Simulation summary

Na2InScS4 (P-3m1)
functional: PET-MAD-S 1.6 (machine-learned potential)
ΔE_f: -1.6 eV atom⁻¹

Ge3Si5 (R3m)
functional: PBEsol
ΔE_f: 0.0 eV atom⁻¹

BeCaHP (P3m1, #156)
functional: LDA
remark: doubtful: it includes the strain energy of another functional's geometry
ΔE_f: -0.9 eV atom⁻¹

MgTi₂Zr (P4mm, #99)
functional: PBEsol
ΔE_f: 0.0 eV atom⁻¹